1. methylated amorphous SiO2 (a model of SiOCH), with 2.8 Si-CH3 and 1.4 OH per nm², reaction [CH3O3S]* + Ru(EtCp)2 → EtCp* + [CH3O3S]Ru(EtCp) (Ru(EtCp)2 = bis(ethylcyclopentadienyl)ruthenium) at a full inhibitor layer of methanesulfonic acid (bound by MeSO3H + OH* → CH3SO3* + H2O; 0.7 per nm²), 1.45 nm² cell, gas at 10 Pa: transition-state theory on HSE06-D3(BJ)//r2SCAN+rVV10 (remark: not checked against measurements; a higher saddle may lie on the way; from a constrained structure, not a true saddle; one patch of a glass that a learned potential made; the slab may have a lower form; with estimated vibrations) log10 of the forward rate constant from the adsorbed state (s⁻¹) at 250 °C -27.5